DFT results

Q: What does PBEsol give for the band of the O-H stretch of weakly hydrogen-bonded OH bonded to Si (the higher in wavenumber of 2 such; 3 modes per cell) at the reacting site before the step O-H* + SiPh(OMe)3 → O-SiPh(OMe)2* + MeOH on (101) surface of α-cristobalite SiO₂ with 4.9 Q³ silanols/nm² (A_cell = 1.6 nm²) (remark: such values missed their lab check in r2SCAN+rVV10)?
A: The harmonic wavenumber (intensity-weighted mean) is 3588 cm-1.